We ran PBEsol + Boltzmann transport on CaAg2 (Imma) (remark: the same calculation in r2SCAN missed its lab check) and found that its a-axis phonon-limited resistivity at 295 K is 5.43 μΩ-cm, its ρ<sub>b</sub>(295 K), phonon-limited is 10.0 μΩ-cm, its electron-phonon resistivity at 295 K along [001] is 7.79 μΩ-cm and its direction-averaged phonon-limited resistivity at 295 K is 7.28 μΩ-cm.